DFT results

With HISS, we obtain for an O vacancy in the near-interface region of amorphous HfO₂ on a single WS₂ layer (layer: amorphous HfO₂, distance from interface 2: 4.3 Å, bonded atoms: 4 Hf) (remark: one site in one model; shallow levels aren't counted; includes a wider rearrangement of the stack; a lower structure may be missing) a lowest-energy charge state throughout the monolayer WS₂ gap of 2 e.